DFT results

1. MgSe (Pmmn), S substituting for Se (site 2 of 2), 4.17% S: PBEsol calculated widest gap near the Fermi level 2.489 eV, calculated gap between filled and empty levels 2.489 eV; vs experimental value: undoped MgSe (zinc blende, F-43m): band gap = 4.05 eV (300 K)